crystal, case, functional, remark, ¹⁷O quadrupolar coupling constant C_Q [MHz]
amorphous InGaZnO4, "O atom (bonded to 2 In and 2 Ga at 1.87 to 2.38 Å), defect-free, melt-quenched sample 8", r2SCAN with semicore states, "such values missed their lab check; a learned potential made the glass; the sign means little, as η is near 1", 1.77